Simulation summary

crystal & symmetry & case & method & remark & result \\
\hline
HfGeSi & F222 & - & PBEsol & - & density of states N(E) averaged over approximately E_F ± 0.2 eV 0.315 states/eV per atom \\
Co₃Pt₂Cu₃ & P4̄m2 & - & TPSS & - & density of states N(E) averaged over approximately E_F ± 0.2 eV 1.039 states/eV per atom; spin polarisation of the electronic states near the Fermi level -65.91 %; maximum site-projected spin moment 1.820 μ_B \\
CeRu₂Si₂ & I4/mmm & -3% biaxial strain in the (100) plane & PBEsol & - & density of states N(E) averaged over approximately E_F ± 0.2 eV 1.029 states/eV per atom; maximum site-projected spin moment 0.000 μ_B; strain-induced change in total energy 22.39 meV/atom; direction-averaged in-plane stress σ_ip (positive for tension) -7.756 GPa \\
TaNb₂CN₂ & Immm & - & PBE & - & density of states N(E) averaged over approximately E_F ± 0.2 eV 0.427 states/eV per atom \\
Mn₂FePtNi₄ & Pmm2 & +3% biaxial strain in the (010) plane & r2SCAN & - & density of states N(E) averaged over approximately E_F ± 0.2 eV 0.636 states/eV per atom; spin polarisation of the electronic states near the Fermi level -44.74 %; maximum site-projected spin moment 3.684 μ_B \\
LaZn₂Pt₃ & Cmmm & +0.8% uniaxial strain along [010] & PBEsol & doubtful: the k-mesh, or the interpolation on it, may be too coarse & density of states N(E) averaged over approximately E_F ± 0.2 eV 0.527 states/eV per atom \\
HfTiTe4 & P-4m2 & - & r2SCAN & doubtful & density of states N(E) averaged over approximately E_F ± 0.2 eV 0.208 states/eV per atom \\
ordered NiSi₀.₇₅Ge₀.₂₅ & Pm & -2.25% biaxial strain in the (010) plane & RPBE & - & density of states N(E) averaged over approximately E_F ± 0.2 eV 0.266 states/eV per atom \\
FeTi₂Te₃Se & Cm & - & PBE & - & density of states N(E) averaged over approximately E_F ± 0.2 eV 0.834 states/eV per atom; spin polarisation of the electronic states near the Fermi level -20.21 %; maximum site-projected spin moment 2.036 μ_B \\
NiCu₅ & C2/m & -1.5% biaxial strain in the (001) plane & PBE & - & density of states N(E) averaged over approximately E_F ± 0.2 eV 0.406 states/eV per atom \\
Ag2NiSn & F-43m & -0.5% uniaxial strain along [001] & LAK & - & density of states N(E) averaged over approximately E_F ± 0.2 eV 0.377 states/eV per atom; Fermi velocity averaged over the Fermi surface 8.927 10⁵ m/s \\
SnTiN₂ & R3̄m & - & PBE & - & density of states N(E) averaged over approximately E_F ± 0.2 eV 0.174 states/eV per atom; Fermi velocity averaged over the Fermi surface 2.852 10⁵ m/s \\